DFT results

## reaction Al(Me-amd)I* → Al(Me-amd)* + I* on Al/Cu-terminated θ-CuAl2(101), Me-amd: N,N'-dimethylacetamidinate
r2SCAN+rVV10//rev-vdW-DF2 results
remark: this method puts whole depositions too far uphill
energy change of the surface reaction, each species adsorbed on its own: -0.24 eV

## monoclinic (P21/c) ZrO2 where Gd occupies 12.5% of the cation sites and F occupies 6.25% of the anion sites, fully relaxed Zr28Gd4O60F4 supercell, one special quasi-random structure
r2SCAN+rVV10 results
remark: not checked against measurements
total energy relative to the ferroelectric orthorhombic phase (Pca21): -20.7 meV per formula unit

## α-GaN, substitutional Li impurity at the Ga site next to a substitutional Mn impurity at the Ga site, charge 0, Cs symmetry, local vibrational mode: the 6th highest of 7, mostly of atoms other than the defect's Li, in a phonon gap
DFT-r2SCAN results
fractional contribution to the kinetic energy of the mode from one nitrogen atom located 2.21 Å from the defect lithium: 0.71
mode KE fraction on one nearby Mn: 0.06
mode kinetic energy fraction on the defect Li: 0.05
mode KE fraction on one nearby N: 0.03

## Al(CH3)2 adsorbed on (110)-oriented RhAl with Al/Rh termination after predeposition of 15.8 Rh atoms/nm², supercell area of 1.01 nm²
rev-vdW-DF2 results
remark: this method missed its lab check on clean surfaces; an adsorbed state may be short-lived
energy of formation from Al(s), CH4(g) and H2(g): -0.67 eV
ΔΔE_ads vs. clean surface (positive = weaker binding): -0.54 eV